{"formula": "IrCo", "sg": "P-3m1, no. 164", "case": "(10-11) face, t_film = 8.8 Å", "xc": "GGA-PBEsol", "average nearest-neighbour interatomic distance [angstrom]": 2.424, "film thickness measured between the outermost atomic centers [angstrom]": 7.913, "shortest interatomic distance d_min [angstrom]": 2.269}
{"formula": "NaNpCO₅", "sg": "Pmn2₁, no. 31", "case": "(100) face, t_film = 7.3 Å", "xc": "GGA-PBEsol", "remark": "doubtful", "work function Φ [eV]": 2.88}
{"formula": "Mg₃V₂O₈", "sg": "Cmce, no. 64", "case": "substitutional Co impurity at the Mg site (Co_Mg) (site 1 of 2), 1/6 substitution", "xc": "GGA-PBEsol", "substitutional energy [eV]": 4.56}
{"formula": "Co₃Ga₂Ge", "sg": "Cmmm, no. 65", "case": "substitutional Si impurity at the Ge site (Si_Ge), 1/4 substitution", "xc": "PBEsol+DMFT", "maximum dynamically screened moment of a d shell in the paramagnetic state [μB]": 0.310, "maximum instantaneous local moment of a d shell [μB]": 1.371}
{"formula": "Cd₄S₃Se", "sg": "Pm, no. 6", "case": "neutral Cd vacancy defect (v_Cd) (site 4 of 4), 32 atoms per supercell, pure elements as reference", "xc": "optB88-vdW", "remark": "doubtful: it includes the strain energy of another functional's geometry", "defect formation enthalpy ΔHf [eV]": 3.64}
{"formula": "TlHgCl3", "sg": "Pnma", "case": "(010) surface, 6.4 Å film", "xc": "HSE", "E_vac − E_VBM [eV]": 7.44}
{"formula": "Y₂Sn₃Sb", "sg": "I4₁/amd, no. 141", "case": "neutral Sn vacancy defect (v_Sn) (12-fold site), simulation box of 24 atoms", "xc": "GGA-PBEsol", "N(E) within ~0.4 eV of EF [states/eV per atom]": 0.472}
{"formula": "In4Ta4CO15", "sg": "P1", "xc": "r²SCAN", "remark": "doubtful", "largest local magnetic moment (spin contribution) [μB]": 1.171}
{"formula": "ScSe₂", "case": "film, in (001) orientation,, thickness t ≈ 10 Å", "xc": "HSE", "E_vac − E_VBM [eV]": 5.74}
{"formula": "Ir₄SeO₇", "sg": "P1, no. 1", "case": "well-separated dopants", "xc": "WC", "N(E) within ~0.4 eV of EF [states/eV per atom]": 0.512}
{"formula": "Ga7AlN6P2", "sg": "Cm", "case": "Si substituting for P (next to 1 Al and 3 Ga), 1 in 4", "xc": "HSE", "remark": "doubtful", "substitutional energy [eV]": 2.27}
{"formula": "Nb₄B₂SnS", "sg": "P-6m2, no. 187", "case": "(11-20) face, t_film = 6.6 Å", "xc": "r2SCAN+SOC", "N(E) within ~0.2 eV of EF [states/eV per atom]": 0.593}